Computed values

formula; symmetry; method; average atomic basin volume of titanium from Bader analysis [Å^3]; average atomic basin volume of nickel from Bader analysis [Å^3]
Ni7Ti; P-6m2, no. 187; DFT (r2SCAN); 8.8; 11.3